tetragonal CTe₂ (carbon ditelluride) (P4₂/mnm) was studied in HSE06+D3 (remark: doubtful: two programs disagree under rVV10), where its conduction-band effective mass equals 0.74 mₑ.